- Mo/o-Hf0.5Zr0.5O2/Mo stack in short circuit ((001)-oriented Pca2_1 film, (110)-oriented metal), 8 cation monolayers, chemically ordered alloy, epitaxially strained bcc Mo, ideal abrupt monodomain, nonpolar reference cubic fluorite, W substituted for the electrode metal in the plane next to the film at the top interface: TASK on r2SCAN+rVV10 geometries (remark: not checked against measurements) change in mean electron barrier of both interfaces on polarization reversal (Pup − P_down) 0.25 eV